First-principles data

Within DD-RSH-CAM, F incorporated on the S sublattice (FS) in 1T-hafnium disulfide (remark: this charge state isn't settled) is found to have a nearest-neighbour F–Hf distance, charge state +1 of 2.30 Å, a F off-site displacement, q = +1 of 0.68 Å, a nearest-neighbour F–Hf distance, charge state 0 of 2.27 Å and a F off-site displacement, q = 0 of 0.68 Å. Within DFT-r2SCAN, F incorporated on the O sublattice (FO) in ordered Hf₀.₅Zr₀.₅O₂ (Cmmm, No. 65) (Wyckoff 4g, CN = 1 (Hf) + 2 (Zr), ⟨d⟩ = 2.10 Å) is found to have a nearest-neighbour F–Hf distance, charge state 0 of 2.18 Å and a F off-site displacement, q = 0 of 0.05 Å.